PBEsol+U gives BaAg3Ga (I4mm) an electronic density of states near the Fermi level (within about 0.2 eV) of 0.514 states/eV per atom. PBEsol predicts that Ga<sub>2</sub>YSi<sub>2</sub> (P-3m1) (remark: doubtful) has an out-of-plane (c-axis) ρλ product of 38.32 10⁻¹⁶ Ω m². LDA gives cesium tellurate (Cs<sub>2</sub>TeO<sub>4</sub>) (I-42m) an E<sub>form</sub> of -1.5 eV/atom. TPSS gives Mg<sub>5</sub>SrAs<sub>4</sub> (P-3m1) (in the SrMg<sub>5</sub>P<sub>4</sub> lattice) a calculated minimum direct band gap of 1.754 eV. PBEsol predicts that HgCsBrI<sub>2</sub> (P2<sub>1</sub>/m) has a mean clamped-ion dielectric constant of 4.047 and a direction-averaged n(0) of 2.012. PBEsol gives AlHgRbF<sub>6</sub> (P312) a calculated minimum direct band gap of 3.256 eV. optB88-vdW predicts that CrGe<sub>2</sub> (Fmmm) has an electronic density of states near the Fermi level (within about 0.4 eV) of 0.396 states/eV per atom. MS1 gives Mg<sub>2</sub>BaS<sub>3</sub> (Immm) a V/N of 23 A^3/atom. rMS-RPBEl gives discandium carbide (Sc<sub>2</sub>C) (Fd-3m) an electronic density of states near the Fermi level (within about 0.4 eV) of 0.615 states/eV per atom. r²SCAN predicts that Al2S2Te (C2/m) (remark: doubtful: it includes the strain energy of another functional's geometry) has an E<sub>form</sub> of -0.9 eV/atom. HSE06 gives Sn7C (P-43m) (remark: doubtful: it includes the strain energy of another functional's geometry) an E<sub>form</sub> of 0.4 eV/atom. r²SCAN gives ordered CdSn<sub>0.5</sub>Ge<sub>0.5</sub>P<sub>2</sub> (I-4) an a-axis lattice constant of 5.844 Å, a lattice parameter c of 11.23 Å, a ρ<sub>calc</sub> of 4.677 g/cm³ and an avg. NN distance r<sub>NN</sub> of 2.420 Å.